Computed values

With r²SCAN+rVV10, we obtain for HfZrPtCo (F-43m) a N(E) within ~0.2 eV of E_F of 0.882 states/eV per atom, a mean Fermi speed of 3.382 10⁵ m/s, a spin polarisation in the vicinity of the Fermi level of -14.18 % and a maximum local spin moment of 1.648 μB. With DFT (LDA), we obtain for Bi3Se4 (R-3m) a N(E) within ~0.2 eV of E_F of 0.400 states/eV per atom. Calculations on Co3Si (Pm-3m) with DFT-HSE06 yield an E_form of -0.33 eV atom⁻¹. Calculations on AlC2Cr2Ta (P63/mmc) with DFT-HSE06 yield a N(E) within ~0.4 eV of E_F of 0.191 states/eV per atom, a spin polarisation in the vicinity of the Fermi level of 5.16 %, a G_Hill of 124.8 GPa, an E_Hill of 297.7 GPa, a C11 of 366.1 GPa and a C12 of 105.0 GPa. Calculations on AgAlO2 (P63/mmc) ((11-20) in-plane biaxial strain of -1.2%) with DFT-r2SCAN yield a strong-absorption edge at α = 10 × 10⁴ cm⁻¹ of 3.351 eV, a reflectivity R(λ = 589 nm) of 17.52 %, a refractive index at a wavelength of 589 nm of 2.440, an imaginary part of the refractive index at 589 nm of 0.000, a refractive index at a wavelength of 193 nm of 0.936 and an imaginary part of the refractive index at 193 nm of 1.296. Calculations on Mg2MnN4P (Fmm2) with DFT-PBEsol yield a transverse sound velocity v_t of the polycrystalline aggregate of 4.652 km/s and a Debye temperature from elastic wave velocities of 695.1 K. Calculations on Ba2Mg4GaSn3 (P-4m2) with MGGAC yield a N(E) within ~0.2 eV of E_F of 0.355 states/eV per atom. With r²SCAN+D3(BJ), we obtain for C14H8S2 (P21/c) (P = 4 GPa) a hole effective mass m_h* harmonically averaged over directions of 1.541 mₑ. With DFT-r2SCAN, we obtain for Co3Ni4RuSi4 (P-1) ((100) in-plane biaxial strain of -2%) a computed energy gap of 0.00 eV. Calculations on FeGeMnRh (F-43m) ((111) in-plane biaxial strain of -0.8%) with DFT (LDA) yield a N(E) within ~0.2 eV of E_F of 0.640 states/eV per atom, a mean Fermi speed of 1.758 10⁵ m/s, a spin polarisation in the vicinity of the Fermi level of 91.80 %, a maximum local spin moment of 2.830 μB, a spin-orbit-induced magnetic anisotropy energy (positive for an easy axis) of -0.011 meV atom⁻¹ and a MAE density (easy axis if positive) of -0.145 MJ/m³. Calculations on Bi8Te3 (R-3m) ((0001) in-plane biaxial strain of -1.5%) with DFT-r2SCAN yield a cell volume per atom of 35.9 Å³/atom. With DFT (LDA), we obtain for α-CTa2 (P-3m1) ((10-10) in-plane biaxial strain of -1.5%) (remark: doubtful) a mean Fermi speed of 3.905 10⁵ m/s. With PET-OMat-S (machine-learned potential), we obtain for FeCo2Rh (C2/m) a bulk elastic modulus of 102 GPa. With WC, we obtain for Br6CsGa (P1) a computed energy gap of 2.19 eV. Calculations on CaO12Zn7 (Im-3) ((001) in-plane biaxial strain of +3%) with DFT-r2SCAN yield a volumetric mass density of 5.433 g cm⁻³, an average nearest-neighbor distance of 1.952 Å, a shortest bond length from Zn to its first coordination sphere of 1.892 Å, a longest Zn bond length in the first coordination shell of 2.055 Å and a strain perpendicular to the (001) plane of -3.177 %. Calculations on 21R-CSi (R3m) with DFT-r2SCAN yield a hole effective mass m_h* harmonically averaged over directions of 0.600 mₑ. Experiment gives CSi (α, hexagonal, P63mc) a hole mass of 1 m_e. Calculations on AuFeMnPd (I-4m2) with PET-OMat-S (machine-learned potential) yield a cell volume per atom of 14.8 Å³/atom. Calculations on AlC3Ti5V (R3m) (uniaxial ε_[0001] = +1%, ε_⊥ = 0) with DFT-r2SCAN yield a magnetic moment per atom of 0.10 μB per atom. Calculations on CoNbNi (Cmcm) with MACE-MPA-0 (machine-learned potential) (remark: without LO-TO splitting) yield a maximum zone-center phonon frequency (no LO-TO splitting) of 275 cm^-1. Calculations on Cr3Au (Cmmm) with DFT-PBEsol (remark: not the ground state; doubtful; without LO-TO splitting) yield a maximum zone-center phonon frequency (no LO-TO splitting) of 300 cm^-1. With PBEsol+DMFT, we obtain for Co3FePd (Imm2) a computed energy gap of 0.00 eV. Calculations on Cl4H2Si2 (P21/c) with PBEsol+D3 yield a cell volume per atom of 20.6 Å³/atom. With DFT-HSE06, we obtain for Ag5Eu4Sr (P4/mmm) a computed energy gap of 0.00 eV. With AM05, we obtain for Y4SnTe4 (C2/m) (+0.75% biaxial strain in the (100) plane) a N(E) within ~0.2 eV of E_F of 0.117 states/eV per atom.